Simulation summary

Compound & Symmetry & System & experimental value & Method & Remark & Enthalpy of formation [eV atom⁻¹] \\
\hline
VGeSi & I4mm & - & - & GGA-PBE & - & -0.24 \\
ordered Hg0.5Mg0.5S0.75Se0.25 & P3m1 & - & - & PBE+D3(BJ) & doubtful: it includes the strain energy of another functional's geometry & -0.77 \\
Sc4Y3N7 & C2/m & - & - & PET-OMat-S (machine-learned potential) & - & -1.84 \\
AlB3N2As2 & P3m1 & - & - & rev-vdW-DF2 & - & 0.20 \\
TiWCoAl5 & P4/mmm & - & - & GGA-PBE & - & -0.18 \\
Hf6BiSb & P-6m2 & - & - & LDA & doubtful: it includes the strain energy of another functional's geometry & -0.15 \\
CuO & P42/mmc & - & CuO (monoclinic, C2/c): formation enthalpy = -157.3 kJ/mol & AM05 & - & -0.55 \\
PbHgSeTe & P3m1 & - & - & GGA-PBE & - & -0.25 \\
YFe3Al9 & C2/m & - & - & GGA-PBE & - & -0.39 \\
Hg6S3Se2Te & P3m1 & - & - & MACE-MPA-0 (machine-learned potential) & - & -0.15 \\
Al2PBr & P4/mmm & - & - & SevenNet-0 (machine-learned potential) & - & 0.11 \\
HfNbO4 & P4/mmm & - & - & GGA-PBEsol & - & -3.02 \\
TaV3C4 & P-6m2 & - & - & LDA & - & -0.38 \\
BP & P-6m2 & started as P-6m2 & BP (phase not stated): formation enthalpy = -27.6 kcal/mol (298 K, crystalline, fluorine bomb calorimetry) & LDA & - & 0.01 \\
NbZrCN & R3m & - & - & GGA-PBEsol & - & -1.23 \\
NaAu4Bi2 & R-3m & - & - & GGA-PBE & - & -0.01 \\
Ta2V3CN4 & Cm & - & - & PET-MAD-S 1.6 (machine-learned potential) & - & -1.18 \\
CdSbSnI & Pmmn & - & - & GGA-PBEsol & - & -0.18 \\
NbMoN2 & P-6m2 & - & - & RPBE & doubtful: it includes the strain energy of another functional's geometry & -0.63 \\
ZrSi2C3 & I-4m2 & - & - & PET-OMat-S (machine-learned potential) & - & -0.05 \\
Bi4PO4Br & C2/m & - & - & GGA-PBEsol & - & -0.95 \\
MgIn2TiO6 & P4/mmm & - & - & GGA-PBEsol & - & -1.70 \\
BiSbSeTe2 & C2/m & C2/m order with 67% unlike pairs & - & r2SCAN+rVV10 & doubtful: it includes the strain energy of another functional's geometry & -0.26 \\
AgCuNiSn & F-43m & - & - & LDA & doubtful: it includes the strain energy of another functional's geometry & 0.06 \\